DFT results

VOF [Pnma], (001) surface, 10.3 Å film
functional: HISS
remark: doubtful: it includes the strain energy of another functional's geometry
surface energy σ: 2.4 J m⁻²

(101) Ti₄FeRh surface [No. 123], 8.6-Å-thick slab
functional: BEEF-vdW
remark: doubtful: it includes the strain energy of another functional's geometry
surface energy σ: 2.3 J m⁻²

ZrCoSi3 [Cmmm], (100) surface, 5.7 Å film
functional: LDA
remark: doubtful: it includes the strain energy of another functional's geometry
surface energy σ: 2.2 J m⁻²

(11-20) BaAlSnH surface [No. 156], 6.9-Å-thick slab
functional: HSE06
surface energy σ: 0.8 J m⁻²

(100) Cd₂HgS₂Se surface [No. 36], 12.6-Å-thick slab
functional: r2SCAN+SOC
remark: doubtful: it includes the strain energy of another functional's geometry
surface energy σ: 0.4 J m⁻²

(100) Sr₂MgSb₂ surface [No. 36], 7.1-Å-thick slab
functional: SevenNet-0 (machine-learned potential)
surface energy σ: 0.6 J m⁻²

Sr2AlBiO6 [I4/m], (100) surface, 11.1 Å film
functional: HSE06
surface energy σ: 1.2 J m⁻²

(110) YbPdBi surface [No. 216], 9.4-Å-thick slab
functional: MACE-MPA-0 (machine-learned potential)
surface energy σ: 0.8 J m⁻²

(001) GaAlP₂ surface [No. 11], 12.9-Å-thick slab
functional: PET-OMAD-S (machine-learned potential)
surface energy σ: 0.5 J m⁻²

(110) AuBiO₂ surface [No. 11], 9.2-Å-thick slab
functional: r²SCAN
surface energy σ: 0.9 J m⁻²

(110) Fr₂KYBr₆ surface [No. 225], 12.4-Å-thick slab
functional: PET-MAD-S 1.6+D3(BJ) (machine-learned potential)
surface energy σ: 0.2 J m⁻²

Zn5SSe2Te2 [I-4m2], (100) surface, 8.2 Å film
functional: Stillinger-Weber (force field)
surface energy σ: 0.8 J m⁻²